Simulation summary

- Li5SbO5 (C2/m): derived from HSE06, and from the study of self-trapping (r²SCAN+rVV10, with the carrier's self-interaction removed), with any spin-orbit correction computed band gap, with any spin-orbit shift, less the depth of the self-trapped electron's level 3.61 eV
- KNaTiO3 (C2/c): derived from HSE06, and from the study of self-trapping (r²SCAN, with the carrier's self-interaction removed), with any spin-orbit correction computed band gap, with any spin-orbit shift, less the depth of the self-trapped electron's level 3.54 eV